Compound; Case; Method; Bader charge on the adsorbate (net, positive for electron loss) [e]; E_vac(after adsorption) − E_vac(before adsorption) [eV]
O3 on clean monoclinic ZrO2(-111); coverage 0.75 per nm², intact; r2SCAN+rVV10; -0.75; 0.10